DFT results

Task: estimate the r2SCAN meta-GGA result for the (001) surface of monoclinic Pd-Ag compound Pd<sub>5</sub>Ag<sub>2</sub> (C2/c, No. 15) (10.7 Å thin film).
Answer: mean distance to the closest neighbouring atom 2.724 Å, extent of the slab's atomic coordinates along the surface normal 9.970 Å and minimum distance between any two atoms 2.636 Å

Q: What does HSE06 hybrid DFT give for the (11-20) surface of rhombohedral barium tin oxide (R-3, No. 148) (8.5 Å thin film)?
A: The mean distance to the closest neighbouring atom is 2.123 Å, the extent of the slab's atomic coordinates along the surface normal is 7.877 Å and the minimum distance between any two atoms is 1.950 Å.

Task: estimate the DFT (PBEsol) result for the (100) surface of Sr2GdO4 (Pbam) (9.2 Å film).
Answer: mean distance to the closest neighbouring atom 2.279 Å, extent of the slab's atomic coordinates along the surface normal 8.381 Å and minimum distance between any two atoms 2.120 Å

Task: estimate the r2SCAN meta-GGA result for the (100) surface of Nb2S (C2/m) (6.8 Å film).
Answer: mean distance to the closest neighbouring atom 2.563 Å, extent of the slab's atomic coordinates along the surface normal 4.735 Å and minimum distance between any two atoms 2.517 Å

Q: What does DFT (PBEsol) give for the (100) surface of EuCuOSe (P4/nmm) (5.9 Å film)?
A: The mean distance to the closest neighbouring atom is 2.275 Å, the extent of the slab's atomic coordinates along the surface normal is 4.441 Å and the minimum distance between any two atoms is 2.180 Å.

Task: estimate the r2SCAN meta-GGA result for the (11-20) surface of rhombohedral Sr-Ca-Mg-Ga compound SrCa<sub>2</sub>Mg<sub>2</sub>Ga<sub>2</sub> (R-3m, No. 166) (12.1 Å thin film).
Answer: mean distance to the closest neighbouring atom 2.953 Å, extent of the slab's atomic coordinates along the surface normal 10.34 Å and minimum distance between any two atoms 2.710 Å

Task: estimate the DFT (PBEsol) result for the (110) surface of tetragonal Ti-V-Zn compound TiVZn<sub>4</sub> (P4/mmm, No. 123) (7.7 Å thin film).
Answer: mean distance to the closest neighbouring atom 2.585 Å, extent of the slab's atomic coordinates along the surface normal 5.927 Å and minimum distance between any two atoms 2.509 Å

Q: What does r2SCAN meta-GGA give for the (100) surface of tetragonal Co-Ni-Zn compound CoNi<sub>2</sub>Zn (I4/mmm, No. 139) (7.1 Å thin film)?
A: The mean distance to the closest neighbouring atom is 2.440 Å, the extent of the slab's atomic coordinates along the surface normal is 5.599 Å and the minimum distance between any two atoms is 2.395 Å.

Task: estimate the HSE06 hybrid DFT result for the (100) surface of Hg2Zn3S5 (Imm2) (5.9 Å film).
Answer: mean distance to the closest neighbouring atom 2.331 Å, extent of the slab's atomic coordinates along the surface normal 4.447 Å and minimum distance between any two atoms 2.268 Å

Task: estimate the DFT (PBEsol) result for a (110)-oriented film of Ti-Au-Al compound TiAu<sub>2</sub>Al (ca. 9 Å thick, outermost aluminum exchanged for indium).
Answer: mean distance to the closest neighbouring atom 2.708 Å, thickness between the outermost atoms 7.669 Å and separation between a replacement atom and the closest atom in the rest of the thin film 2.899 Å

Task: estimate the r2SCAN meta-GGA result for the (11-20) surface of trigonal potassium sodium copper telluride (KNaCu<sub>2</sub>Te<sub>2</sub>) (P-3m1, No. 164) (4.4 Å thin film).
Answer: mean distance to the closest neighbouring atom 2.609 Å, extent of the slab's atomic coordinates along the surface normal 3.416 Å and minimum distance between any two atoms 2.421 Å

Task: estimate the r2SCAN meta-GGA result for the (100) surface of SrMg2PtIn (I4mm) (13.1 Å film).
Answer: mean distance to the closest neighbouring atom 2.782 Å, extent of the slab's atomic coordinates along the surface normal 11.50 Å and minimum distance between any two atoms 2.594 Å

Q: What does DFT (PBEsol) give for the (100) surface of tetragonal cesium cobalt phosphide (CsCo<sub>2</sub>P<sub>2</sub>) (I4/mmm, No. 139) (12.7 Å thin film)?
A: The mean distance to the closest neighbouring atom is 2.414 Å, the extent of the slab's atomic coordinates along the surface normal is 11.47 Å and the minimum distance between any two atoms is 2.087 Å.

Q: What does r2SCAN meta-GGA give for the (11-20) surface of niobium gallium carbide MAX phase (P6<sub>3</sub>/mmc, No. 194) (4.7 Å thin film)?
A: The mean distance to the closest neighbouring atom is 2.256 Å, the extent of the slab's atomic coordinates along the surface normal is 2.978 Å and the minimum distance between any two atoms is 2.060 Å.

Task: estimate the r2SCAN meta-GGA result for the (11-20) surface of trigonal Mo-Rh-Co compound MoRhCo<sub>2</sub> (P3m1, No. 156) (5.3 Å thin film).
Answer: mean distance to the closest neighbouring atom 2.447 Å, extent of the slab's atomic coordinates along the surface normal 4.034 Å and minimum distance between any two atoms 2.350 Å

Q: What does DFT (PBEsol) give for a (110)-oriented film of Mg-In-Ga compound Mg<sub>4</sub>In<sub>3</sub>Ga<sub>2</sub> (thickness: approx. 8 Å, indexing: ordered cell, substitution: Cd for outermost In)?
A: The mean distance to the closest neighbouring atom is 2.798 Å, the thickness between the outermost atoms is 6.070 Å and the separation between a replacement atom and the closest atom in the rest of the thin film is 2.739 Å.